heavily bismuth-doped AlN (P63mc, 2.78% of the nitrogen replaced, 1.3×10²¹ dopant atoms/cm³) (periodic dopants in the neutral charge state, lattice vectors of the r2SCAN-relaxed undoped host, spin-orbit effects omitted) was studied in TASK on r²SCAN geometries (remark: not checked against measurements), where its energy shift on doping of the lowest component of the split conduction band minimum equals -0.150 eV, its fraction of conduction-band-edge spectral weight in the lowest of the split levels equals 82 %, its change in energy on doping of the second-lowest level arising from the conduction band edge splitting equals 1.297 eV and its fraction of conduction-band-edge spectral weight in the second lowest of the split levels equals 9 %.

Within r2SCAN, InGaZnO$_{4}$ (R3m) containing 3.1×10²¹ cm⁻³ of Pb_Zn defects (25% of Zn sites) (non-SOC calculation, crystal with distinct Ga and Zn layers, ordered array of charge-neutral dopants, local symmetry C$_{s}$, undoped lattice constants from r2SCAN) (remark: not checked against measurements; the host is distorted throughout the cell; the conduction band edge is ill-defined) is found to have an energy shift on doping of the lowest component of the split conduction band minimum of -1.291 eV, a fraction of conduction-band-edge spectral weight in the lowest of the split levels of 54 %, a change in energy on doping of the second-lowest level arising from the conduction band edge splitting of 1.034 eV and a fraction of conduction-band-edge spectral weight in the second lowest of the split levels of 43 %.